DFT results

Pd3In2As (Cmcm, No. 63) by r²SCAN → ε_2 at 3 eV excluding the intraband (Drude) term 9.3, ε_2 at 5 eV excluding the intraband (Drude) term 7.0